RPBE run on Co at the Σ5 (001) twist grain boundary in fcc Cu, one solute atom per 0.64 nm² (remark: the same calculation in r2SCAN missed its lab check) finished: segregation energy from a substitutional site in bulk Cu (negative if bound) (most stable site) = 0.07 eV